First-principles data

## SnNbK$_2$O$_6$ in Fm-3m, substitutional Ga impurity at the Sn site, 1-in-4 replacement
HISS results
mean density of states in a window of roughly ±0.4 eV centred on E$_F$: 0.447 states/eV per atom

## MoBa$_3$O$_6$ in C2/m
HSE results
theoretical energy gap: 3.37 eV

## InZn$_7$Ca$_2$ in C222
r²SCAN results
mean density of states in a window of roughly ±0.4 eV centred on E$_F$: 0.403 states/eV per atom

## RbTaSBr4 in C2, neutral Br vacancy (2-fold site), 28-atom cell, from the pure elements
rVV10 results
E$_f$: 2.93 eV

## CsKSiH6 in F-43m, (110) surface, 8.6 Å film
GGA-PBEsol results
E$_{surf}$: 0.18 J/m²

## (10-11) AlGa$_8$Pd$_6$ surface in R-3, 11.7 Å thick film
r2SCAN+SOC results
remark: doubtful: it includes the strain energy of another functional's geometry
E$_{surf}$: 1.31 J/m²

## Zr$_4$Mg$_5$ in I4/mmm
GGA-PBEsol results
formation energy from the elements: 0.01 eV per atom

## BaMgPt2Zn in I-4m2, neutral Mg vacancy, 25-atom cell
EV93 results
mean density of states in a window of roughly ±0.4 eV centred on E$_F$: 0.333 states/eV per atom

## Pd8AgZn2 in C2/m, (100) surface, 13.1 Å film
DFT-LDA results
mean density of states in a window of roughly ±0.2 eV centred on E$_F$: 0.836 states/eV per atom

## (110) GeSiC surface in I4$_1$md, 3.6 Å thick film
r²SCAN results
mean NN distance: 1.808 Å
vertical distance between the film's topmost and bottommost nuclei: 2.665 Å
min. internuclear distance: 1.373 Å

## (010) AlTi surface in Pmma, 5.8 Å thick film
AM05 results
mean density of states in a window of roughly ±0.2 eV centred on E$_F$: 1.415 states/eV per atom

## (101) CuCo$_4$ surface in I4/m, 8.9 Å thick film
HSE results
remark: doubtful: the cells may be in different spin or electronic states, so their differences needn't come from the stated change
mean density of states in a window of roughly ±0.2 eV centred on E$_F$: 0.185 states/eV per atom
spin polarization ratio near the Fermi energy: -2.03 %
largest atomic spin magnetic moment: 2.154 μB